Compound & Space group & Case & Functional & Electron affinity [eV] \\
\hline
La2STe2 & Cmc21 & (110) surface, 8.7 Å film & DFT (PBEsol) & 3.77 \\
KCeSe4 & P4/nbm & (100) surface, 6.3 Å film & PBEsol+SOC & 3.99 \\
monoclinic GaWSrO$_{5}$ & C2/c, monoclinic & (010) surface plane, thickness t = 9.1 Å & HSE06 hybrid DFT & 3.27 \\
monoclinic KAsF$_{6}$ & C2/m, monoclinic & (001) surface plane, thickness t = 16.8 Å & HSE12 & 2.75 \\
alpha-TeVO4 & P21/c & (001) surface, 6.0 Å film & DFT (PBEsol) & 3.99 \\
trigonal LaLi$_{2}$NaP$_{2}$ & P$\bar{3}$m1, trigonal & (10$\bar{1}$0) surface plane, thickness t = 11.1 Å & HISS & 3.02 \\
orthorhombic ZrKF$_{5}$ & Immm, orthorhombic & (100) surface plane, thickness t = 10.4 Å & r2SCAN meta-GGA & 1.95 \\
orthorhombic VZnO$_{3}$ & Cmcm, orthorhombic & (010) surface plane, thickness t = 15.2 Å & r²SCAN+rVV10 & 4.31 \\